Computed values

With r2SCAN, we obtain for an isolated 0.61 nm thick (111) slab of cobalt disilicide (Fm-3m) (6-atomic-layer slab, both surfaces Si-terminated, unrelaxed spacing of 0.77 Å to the subsurface Co layer, T = 300 K, transport along [1-21]) (remark: not checked against measurements) a ballistic conductance per unit width at E − E_F = -0.2 eV of 9.82 G₀/nm, a ballistic conductance per unit width at E − E_F = -0.1 eV of 9.06 G₀/nm, a ballistic conductance per unit width at E − E_F = +0.1 eV of 7.27 G₀/nm and a ballistic conductance per unit width at E − E_F = +0.2 eV of 6.30 G₀/nm.
Calculations on a free-standing 0.67 nm thick (110) film of Mo (Im-3m) (3 atomic layers, 300 K, current along [001]) with r2SCAN (remark: not checked against measurements) yield a ballistic conductance per unit width of 12.8 G₀/nm, a ballistic Landauer conductance per cross-sectional area G/A of 1.48 ×10¹⁵ S/m², a ballistic conductance per area normalized to the bulk value of 1.21 and a conductivity ratio σ/σ_bulk assuming equal, constant relaxation times of 1.00.
With PBEsol + non-self-consistent spin-orbit coupling on rescaled r²SCAN geometries, we obtain for an isolated 1.11 nm thick (111) slab of iridium (Fm-3m) (5-layer slab at 300 K, current in the [1-21] direction) (remark: not checked against measurements) a ballistic conductance per unit width of 24.5 G₀/nm, a ballistic Landauer conductance per cross-sectional area G/A of 1.72 ×10¹⁵ S/m², a ballistic conductance per area normalized to the bulk value of 0.895 and a conductivity ratio σ/σ_bulk assuming equal, constant relaxation times of 0.679.
Calculations on an isolated 2.28 nm thick (100) slab of rhodium (Fm-3m) (12-layer slab at 300 K, current in the [001] direction) with PBEsol on rescaled r²SCAN geometries (remark: not checked against measurements) yield a ballistic conductance per unit width at E − E_F = -0.2 eV of 54.6 G₀/nm, a ballistic conductance per unit width at E − E_F = -0.1 eV of 55.8 G₀/nm, a ballistic conductance per unit width at E − E_F = +0.1 eV of 55.1 G₀/nm and a ballistic conductance per unit width at E − E_F = +0.2 eV of 56.3 G₀/nm.